DFT results

a-InGaZnO₄ (low density, 4.75 g/cc), O atom (neighbours Zn at 1.89 Å (which has 3 O), In at 2.10 Å (4 O), In at 2.13 Å (5 O); 2.67 Å from the defect) at an O vacancy holding two H (charge +1; as H2; the missing O was bonded to 2 In, 1 Ga and 1 Zn; nearest metals Zn at 2.2 Å, Ga at 2.3 Å, In at 2.6 Å, In at 2.6 Å and Ga at 3.2 Å) by r²SCAN (remark: a learned potential made the glass; this form is never the stable one in HSE06) -> net s spin on the atom (in its PAW sphere) 0.007 electrons, net p spin on the atom (in its PAW sphere) 0.057 electrons